Calculated properties

Crystal  Space group  Case  Functional  Result
La3Fe5GeO14  P3  -  r²SCAN  magnetic moment per atom 0.2 μB/atom
cubic K2LiFeF6  -  -  PBE+U  magnetic moment per atom 0.0 μB/atom
La2Si2O7  #11  +0.5% (001) biaxial strain  r²SCAN  calculated band-gap energy 5.5 eV
YLuO3  P3m1  +1.2% biaxial strain in the (0001) plane  HSE  calculated min. direct gap 5.737 eV